MnPd3 [P63/mmc] was studied in vdW-DF2, where its DOS within ~0.2 eV of E<sub>F</sub> equals 0.909 states/eV per atom and its maximum atom-resolved spin moment equals 4.111 Bohr magnetons. When MnPd3 (tetragonal, I4/mmm) is measured, the ordered moment is 4.1 μB (for Mn, 77 K). CdTl<sub>4</sub>P<sub>4</sub>Se [R3m, rhombohedral] (+3.6% strain applied along the [1-100] axis) was studied in BEEF-vdW, where its cell volume per atom equals 30.1 Å³ per atom. Ga<sub>4</sub>BAs<sub>4</sub>Sb [R3m, rhombohedral] was studied in PET-MAD-S 1.6 (machine-learned potential), where its cell volume per atom equals 22.0 Å³ per atom. Within MACE-MPA-0 (machine-learned potential), Ta<sub>2</sub>W<sub>6</sub>NbMo [Amm2, orthorhombic] is found to have an enthalpy of formation of -0.07 eV atom⁻¹. Within DFT-PBEsol, Ag<sub>2</sub>CuAu<sub>2</sub> [I4mm, tetragonal] (remark: without LO-TO splitting) is found to have a maximum zone-center phonon frequency (no LO-TO splitting) of 200 cm⁻¹. TiVPtS<sub>6</sub> [Cm, monoclinic] (under biaxial strain of -3% in the (010) plane) was studied in BEEF-vdW, where its cell volume per atom equals 19.6 Å³ per atom. Sr<sub>2</sub>Ta<sub>2</sub>O<sub>7</sub> [Cmc2<sub>1</sub>, orthorhombic] (+0.75% strain applied along the [010] axis) was studied in DFT-PBEsol (remark: doubtful), where its hole effective mass (harmonic mean over directions) equals 1.796 mₑ. MnAg<sub>3</sub> [P4/mmm, tetragonal] was studied in PBEsol+DMFT, where its largest long-lived d-shell local moment in the paramagnetic state equals 3.848 Bohr magnetons and its instantaneous d-shell moment (maximum over sites) equals 3.906 Bohr magnetons. MoN [P63/mmc] was studied in hybrid DFT (HSE06), where its DOS within ~0.2 eV of E<sub>F</sub> equals 0.284 states/eV per atom. NiV<sub>2</sub>Si<sub>2</sub> [P4/mbm, tetragonal] was studied in PBEsol+SOC, where its DOS within ~0.2 eV of E<sub>F</sub> equals 0.861 states/eV per atom. Cd<sub>7</sub>HgS<sub>6</sub>Se<sub>2</sub> [P3m1, trigonal] was studied in DFT (r2SCAN), where its calculated band gap E<sub>g</sub> equals 0.69 eV. alpha-O [C2/m] was studied in HISS, where its calculated band gap E<sub>g</sub> equals 5.54 eV. Within DFT-PBEsol, Pb7S3Se3Te [R3m] (remark: doubtful: the gap is so narrow that the bands may be inverted) is found to have a hole effective mass (harmonic mean over directions) of 0.104 mₑ. RbZn2Br5 [C2] (on the lattice of RbZn2I5) was studied in hybrid DFT (HSE06), where its CBM effective mass equals 0.45 mₑ. C<sub>6</sub>F<sub>8</sub>O<sub>4</sub> [P-1, triclinic] was studied in HSE06+D3, where its calculated band gap E<sub>g</sub> equals 4.41 eV. ZrTaNbMoS8 [Cm] was studied in r²SCAN+D3(BJ), where its cell volume per atom equals 19.8 Å³ per atom.